First-principles data

- Bi1 Ca1 Li1 N2 (Pmmm, orthorhombic): r²SCAN net magnetic moment μ 0.00 Bohr magnetons per atom
- Al1 As4 Ga1 Hg1 Si1 (I-4, tetragonal): r2SCAN+rVV10 net magnetic moment μ 0.00 Bohr magnetons per atom
- Ge1 Hf1 O4 (I4_1/a, tetragonal): HSE06 net magnetic moment μ 0.00 Bohr magnetons per atom
- Ag1 B1 S2 (I-42d, tetragonal): r2SCAN+rVV10 net magnetic moment μ 0.00 Bohr magnetons per atom
- Ge3 Nb12 Pt1 (Fm-3, cubic): r²SCAN net magnetic moment μ 0.00 Bohr magnetons per atom
- Al1 C4 Hf12 Mg3 N12 (Im-3m, cubic): r²SCAN net magnetic moment μ 0.00 Bohr magnetons per atom
- RuPt2P6 (P-31m): r²SCAN net magnetic moment μ 0.00 Bohr magnetons per atom
- Ir1 Nd1 Os3 Sb12 (R-3, rhombohedral): r²SCAN (remark: 4f moments left out) net magnetic moment μ 0.00 Bohr magnetons per atom
- P4 Si1 Sn1 Zn2 (I-4, tetragonal): r²SCAN net magnetic moment μ 0.00 Bohr magnetons per atom
- Ag1 Cd1 Cu4 Se4 Sn2 Te4 (P-42m, tetragonal): PBEsol net magnetic moment μ 0.00 Bohr magnetons per atom
- Al5 Nb3 O12 (Cmcm, orthorhombic): r2SCAN+rVV10 net magnetic moment μ 0.00 Bohr magnetons per atom
- C4 Nb3 Ta1 (Pm-3m, cubic): r²SCAN net magnetic moment μ 0.00 Bohr magnetons per atom
- RaF2 (Fm-3m): PBE0 net magnetic moment μ 0.00 Bohr magnetons per atom
- RuNOF3 (Aea2): optB86b-vdW net magnetic moment μ 0.00 Bohr magnetons per atom
- O16 Sr2 Te7 (C2, monoclinic): HSE06 net magnetic moment μ 0.00 Bohr magnetons per atom
- Ga4 Ge1 Ru2 Zn1 (P4_2/m, tetragonal): HSE06 net magnetic moment μ 0.00 Bohr magnetons per atom
- As4 Be1 Ge1 Hg1 Si1 (I-4, tetragonal): HSEsol net magnetic moment μ 0.00 Bohr magnetons per atom
- Cu2 Ge1 O3 (C2/m, monoclinic): HSE06 net magnetic moment μ 0.00 Bohr magnetons per atom
- Cu1 O3 Ta1 (R-3c, rhombohedral): r2SCAN+rVV10 net magnetic moment μ 0.00 Bohr magnetons per atom
- Pd4ZnAl3 (I4/mmm): r²SCAN net magnetic moment μ 0.00 Bohr magnetons per atom
- Br2 O8 Os3 (I4/mmm, tetragonal): r2SCAN+rVV10 net magnetic moment μ 0.00 Bohr magnetons per atom
- Mg1 O2 Zn1 (P-4m2, tetragonal): r²SCAN net magnetic moment μ 0.00 Bohr magnetons per atom
- Y2ZnAlSiAsO2 (R3m): r2SCAN+rVV10 net magnetic moment μ 0.00 Bohr magnetons per atom
- Al4 B1 Cu1 Se8 (F-43m, cubic): r²SCAN net magnetic moment μ 0.00 Bohr magnetons per atom